Within GGA-PBE, NiO [Fm-3m] (-2% biaxial strain in the (110) plane) is found to have a calculated density of 6.750 g/cm^3, an avg. NN distance r_NN of 2.065 Å, a distance from oxygen to the closest atom in its first coordination shell of 2.065 Å, a distance from O to its farthest first-shell neighbor of 2.110 Å and a (110) out-of-plane strain of 2.311 %. When unstrained NiO (Fm-3m) is measured, the density is 6.8 g/cm³ (crystallised).
Within GGA-PBE, Na2TaNbO6 [P4/mmm, No. 123] is found to have an E_form of -2.56 eV atom⁻¹.
Within LDA+U, AuAlTi2O6 [Pmm2, No. 25] is found to have a computed electronic band gap of 1.42 eV.
Within HSE06@PBE, CsRbPtI6 [F-43m, No. 216] is found to have a computed electronic band gap of 1.20 eV.
Within WC, Fe4Co3Ni [Cmmm, No. 65] is found to have a total magnetic moment per atom of 2.07 Bohr magnetons per atom.
InBBi2 [R3m, No. 160] was studied in PET-MAD-S 1.6 (machine-learned potential), where its E_form equals 0.54 eV atom⁻¹.
La2Y2Lu2O9 [P3m1, No. 156] ([0001] axis strained uniaxially by +1.2%) was studied in WC, where its computed E_g^dir equals 3.644 eV.
Within GGA-PBE, a 2D form of Sc2Se2Te (remark: doubtful) is found to have an electron affinity (EA) of 4.82 eV.
Mo2Se3Te [P-3m1] was studied in PBE+D3(BJ) (remark: doubtful: the gap is so narrow that the bands may be inverted), where its orientationally averaged effective hole mass (harmonic average) equals 1.534 m0.
LuLaTe6 [Amm2, No. 38] ([100] axis strained uniaxially by +1.2%) was studied in PBE+D3(BJ), where its distance from Lu to its farthest first-shell neighbor equals 3.272 Å and its ⟨ε_⊥⟩ equals -0.451 %.
Sc5AlN6 [C2/m] (-1% uniaxial strain along [100]) was studied in GGA-PBE, where its strain energy per atom equals 1.311 meV/atom and its stress along the uniaxial loading direction (positive for tension) equals -3.670 GPa.
GeBiSbTe4 [R3m, No. 160] was studied in MACE-MPA-0 (machine-learned potential), where its E_form equals -0.04 eV atom⁻¹.